Computed values

Mg1 Rh1 Sb1 in F-43m | PET-OMat-S (machine-learned potential) (remark: without LO-TO splitting) | highest zone-center phonon: 239 cm-1
LaRh2Si2N in I4/mmm, +4.5% biaxial strain in the (100) plane | DFT (r2SCAN) (remark: without LO-TO splitting) | highest zone-center phonon: 793 cm-1
Ca2P2O7 (dicalcium diphosphate) in C2/m | DFT (r2SCAN) (remark: without LO-TO splitting) | highest zone-center phonon: 1106 cm-1
Ge2 Mg1 Pd1 Sr1 in I-4m2, [100], [001] shear strain component = +3% | PET-OMat-S (machine-learned potential) (remark: without LO-TO splitting) | highest zone-center phonon: 271 cm-1
ordered Cd0.75Hg0.25S0.5Se0.5 in P3m1 | DFT (r2SCAN) (remark: without LO-TO splitting) | highest zone-center phonon: 287 cm-1
Ru1 Ta5 in C2/m | hybrid DFT (HSE06) (remark: without LO-TO splitting) | highest zone-center phonon: 210 cm-1
Al7 Rh1 in P4/mmm | DFT-PBEsol (remark: without LO-TO splitting) | highest zone-center phonon: 356 cm-1
RbSrSb in P4/nmm | WC (remark: without LO-TO splitting) | highest zone-center phonon: 139 cm-1
MgHfZnGa in Pmmm | DFT-PBEsol (remark: without LO-TO splitting) | highest zone-center phonon: 296 cm-1
SrAl2O4 (strontium monoaluminate) in Pnma, P = 2.5 GPa | DFT-PBEsol (remark: without LO-TO splitting) | highest zone-center phonon: 758 cm-1
Cu2 S3 Si1 in Cmc21 | DFT (r2SCAN) (remark: without LO-TO splitting) | highest zone-center phonon: 554 cm-1
Mg3 Os1 Sc2 in P4/mmm | AM05 (remark: without LO-TO splitting) | highest zone-center phonon: 309 cm-1